DFT results

* gas-phase reaction Al(CH2CHCH2)I2 → AlHI2 + CH2CCH2: transition-state theory on ωB97M-V//PBE0-D3(BJ) with Lindemann falloff (remark: this method missed its lab check on main-group rates) log10 k (s⁻¹) at 300 °C in 100 Pa N₂ -4.1
* C out-diffusion at the Al/Rh-terminated RhAl(110) surface, initial state: most stable subsurface site down to 2.15 Å, final state: most stable surface site, 1.3 C atoms nm⁻²: r2SCAN+rVV10 + harmonic transition-state theory on rescaled rev-vdW-DF2 geometries and vibrations (remark: not checked against measurements; a lower route may have been missed) log₁₀[k(200 °C)/s⁻¹] 10.1, log₁₀[k(300 °C)/s⁻¹] 10.6, log₁₀[k(400 °C)/s⁻¹] 11.0
* outward diffusion of H at the Al-terminated Al3Ti(110) surface, 1.4 H atoms/nm², from its most stable site 2.15 to 4.3 Å deep to that up to 2.15 Å deep, no tunneling: r2SCAN+rVV10 + harmonic transition-state theory on rescaled rev-vdW-DF2 geometries and vibrations (remark: not checked against measurements) log₁₀[k(200 °C)/s⁻¹] 10.4, log₁₀[k(300 °C)/s⁻¹] 10.8, log₁₀[k(400 °C)/s⁻¹] 11.1
* inward hopping of B at the Si termination of C54-TiSi₂(111), axes a < b < c, 1.5 B atoms/nm², from its most stable site on the surface to that up to 2.15 Å deep: rev-vdW-DF2 + harmonic transition-state theory (remark: not checked against measurements; the clean surface is partly reconstructed) log₁₀[k(200 °C)/s⁻¹] 4.0, log₁₀[k(300 °C)/s⁻¹] 5.6, log₁₀[k(400 °C)/s⁻¹] 6.7
* a-SiCN:H with 39 at.% H (modeled as Si₃₆N₂₂C₂₈H₅₄), reaction Si-CH3 + HBr → Si-Br + CH4 of one molecule with one Si-CH3 bond, scissile bond of 1.87 Å chosen to give a low-energy product, attacked Si center bearing 2 N and 2 C, departing C bearing 3 H and 1 Si, angled 110°, 111° and 113° from that bond: transition-state theory on r2SCAN+rVV10 (remark: not checked against measurements; the glass is a bond-switching model; may be several orders of magnitude too high; no tunnelling or back reaction) base-10 logarithm of the unimolecular rate constant in s⁻¹ for reaction of the pre-reactive complex at 25 °C 4.6, common logarithm of the rate per bond in s⁻¹ at sorption equilibrium with 1 bar of gas at 25 °C -8.1
* amorphous SiOCN with 11 at.% H (Si₄₀O₄₀N₁₈C₁₀H₁₄ model), reaction Si-C + NH3 → Si-NH2 + H-C of one molecule with one Si-C bond, single typical site: bond length 1.84 Å, Si under attack with 1 O and 3 C neighbors, departing C with 2 H and 2 Si neighbors and angles to the bond of 105°, 109° and 114°: transition-state theory on r2SCAN+rVV10 (remark: not checked against measurements; the glass is a bond-switching model; other bonds change too; may be several orders of magnitude too high; includes the molecule's move from another atom, where it may react more easily; no tunnelling or back reaction) base-10 logarithm of the unimolecular rate constant in s⁻¹ for reaction of the pre-reactive complex at 25 °C -37.8
* near-surface N out-diffusion in Cu(111), 2.0 N/nm², most stable site at 2.15–4.3 Å depth → most stable site at depth ≤ 2.15 Å: RPBE + harmonic transition-state theory on rescaled rev-vdW-DF2 geometries and vibrations log₁₀[k(200 °C)/s⁻¹] -0.8, log₁₀[k(300 °C)/s⁻¹] 1.6, log₁₀[k(400 °C)/s⁻¹] 3.3
* outward C diffusion at the Si-terminated (112) surface of tetragonal WSi₂, initial state: most stable subsurface site down to 2.15 Å, final state: most stable surface site, 1.2 C atoms nm⁻²: RPBE + harmonic transition-state theory on rescaled rev-vdW-DF2 geometries and vibrations (remark: not checked against measurements; a lower route may have been missed) log₁₀[k(200 °C)/s⁻¹] 9.2, log₁₀[k(300 °C)/s⁻¹] 9.9, log₁₀[k(400 °C)/s⁻¹] 10.4
* F diffusion into the Mo(110) surface, 1.8 F atoms/nm², from its most stable site on the surface to that 2.15 to 4.3 Å deep: r2SCAN+rVV10 + harmonic transition-state theory on rescaled rev-vdW-DF2 geometries and vibrations (remark: not checked against measurements) log₁₀[k(200 °C)/s⁻¹] -55.6, log₁₀[k(300 °C)/s⁻¹] -43.8, log₁₀[k(400 °C)/s⁻¹] -35.5
* amorphous SiBCN with 8% H (modelled as Si28B24N54C8H10), reaction Si-C + H2O → Si-OH + H-C of one molecule with one Si-C bond, at one 2.01 Å bond picked as typical, with the attacked Si bonded to 2 N and 2 C, and the leaving C to 4 Si at angles of 91°, 115° and 117° to the bond: transition-state theory on r2SCAN+rVV10 (remark: not checked against measurements; the glass is a bond-switching model; this glass's gap and easiest reactions may be those of defects; rough, as the saddle's unstable mode wasn't resolved; no tunnelling or back reaction) base-10 logarithm of the unimolecular rate constant in s⁻¹ for reaction of the pre-reactive complex at 400 °C 12.4, common logarithm of the rate per bond in s⁻¹ at sorption equilibrium with 1 bar of gas at 400 °C -25.6, base-10 logarithm of the unimolecular rate constant in s⁻¹ for reaction of the pre-reactive complex at 900 °C 12.7, common logarithm of the rate per bond in s⁻¹ at sorption equilibrium with 1 bar of gas at 900 °C -13.0
* C out-diffusion at the Co/Si-terminated CoSi₂(110) surface, 1.2 C/nm², most stable site at 2.15–4.3 Å depth → most stable site at depth ≤ 2.15 Å: RPBE + harmonic transition-state theory on rescaled rev-vdW-DF2 geometries and vibrations (remark: not checked against measurements; metastable, as a structure with a displaced host atom lies lower; a lower route may have been missed; a lower minimum on the inner side makes the barrier from there higher) log₁₀[k(200 °C)/s⁻¹] 7.6, log₁₀[k(300 °C)/s⁻¹] 8.6, log₁₀[k(400 °C)/s⁻¹] 9.3
* gas-phase reaction Al(dmap)(CH3)2 → Al(CH3N(CH3)CH2CH(CH2)O)(CH3) + CH4, dmap: 1-dimethylamino-2-propoxide: transition-state theory on ωB97M(2)//PBE0-D3(BJ) with Lindemann falloff (remark: the same calculation in ωB97M-V missed its lab check on main-group rates) log10 k (s⁻¹) at 300 °C in 100 Pa N₂ -13.9
* amorphous phase of Al₂O₃, reaction Al-O + NH3 → Al-NH2 + H-O of one molecule with one Al-O bond, one typical site: 1.91 Å bond, attacked Al with 5 O neighbors, leaving O with 4 Al neighbors, angles to the bond 91°, 92° and 156°: transition-state theory on r2SCAN+rVV10 (remark: not checked against measurements; a learned potential made the glass; other bonds change too; may be several orders of magnitude too high; the search is unsure in glasses with a metal; includes the molecule's move from another atom, where it may react more easily; rough, as the saddle's unstable mode wasn't resolved; the attacked bond doesn't fully break; the starting state may be no true minimum; no tunnelling or back reaction) base-10 logarithm of the unimolecular rate constant in s⁻¹ for reaction of the pre-reactive complex at 25 °C -14.4
* H diffusion into the Si-terminated (112) surface of tetragonal MoSi₂, the most weakly bound atom of an adsorbed layer of 9.7 H atoms/nm² (8 per cell), with the others left on the surface, from its most stable site up to 2.15 Å deep to that 2.15 to 4.3 Å deep, no tunneling: r2SCAN+rVV10 + harmonic transition-state theory on rescaled rev-vdW-DF2 geometries and vibrations (remark: not checked against measurements) log₁₀[k(200 °C)/s⁻¹] 9.9, log₁₀[k(300 °C)/s⁻¹] 10.5, log₁₀[k(400 °C)/s⁻¹] 10.9
* Si₂₇C₁₈O₄₅H₅₄ model of porous organosilicate glass (SiCOH) with two methyls for every three silicon atoms, reaction Si-O + HBr → Si-Br + H-O of one molecule with one Si-O bond, attack at the Si of one SiO4 unit, 1.61 Å bond taken as typical, leaving O shared by 2 Si with a bridging angle of 143°: transition-state theory on r2SCAN+rVV10 (remark: not checked against measurements; the glass is a bond-switching model; may be several orders of magnitude too high; the highest of 2 saddles; no tunnelling or back reaction) base-10 logarithm of the unimolecular rate constant in s⁻¹ for reaction of the pre-reactive complex at 25 °C -17.0, common logarithm of the rate per bond in s⁻¹ at sorption equilibrium with 1 bar of gas at 25 °C -18.0
* inward diffusion of N at the Ru(0001) surface, the most weakly bound atom of an adsorbed layer of 10.5 N atoms/nm² (6 per cell), with the others left on the surface, from its most stable site up to 2.15 Å deep to that 2.15 to 4.3 Å deep: rev-vdW-DF2 + harmonic transition-state theory (remark: not checked against measurements) log₁₀[k(200 °C)/s⁻¹] -4.4, log₁₀[k(300 °C)/s⁻¹] -1.3, log₁₀[k(400 °C)/s⁻¹] 0.8